First-principles data

We ran HSE06 on r²SCAN geometries on an O atom (bonded to 2 In and 1 Ga; 2.75 Å from the defect) at interstitial H (charge -1; as H on metal; nearest metals In at 1.8 Å, Ga at 2.7 Å, Zn at 2.8 Å, Ga at 3.1 Å and In at 3.3 Å) in a-InGaZnO₄ at a low density of 4.75 g/cm³ (remark: such values missed their lab check; a learned potential made the glass; usually not the lowest form at this charge) and found that its quadrupole coupling C_Q of ¹⁷O is 5.03 MHz.